When LiSrP (space group P-6m2) is calculated with r²SCAN+rVV10, the E_form is -1.1 eV/atom.
When LaZrN2 (space group P63/mmc) is calculated with r²SCAN+rVV10, the E_form is -1.8 eV/atom.
When CoSc(BO3)2 (space group R-3, #148) is calculated with r²SCAN+rVV10, the E_form is -2.6 eV/atom.
When CsGaS3 (cesium gallium sulfide) (space group Cc, #9) is calculated with DFT-r2SCAN, the E_form is -1.0 eV/atom.
We ran HSE06+D3 on Bi4GeTe6S (space group P-3m1) and found that its E_form is -0.3 eV/atom.
We ran DFT-r2SCAN on GaAlW2O8 (gallium aluminum tungsten oxide) (space group Cm, #8) and found that its E_form is -2.4 eV/atom.
When Hg3ZrSe2Cl6 (space group P21/c, #14) is calculated with HSE06+D3, the E_form is -1.2 eV/atom.
When ScCoC2 (scandium cobalt carbide) (space group P4/nmm, #129) is calculated with DFT-r2SCAN, the E_form is -0.3 eV/atom.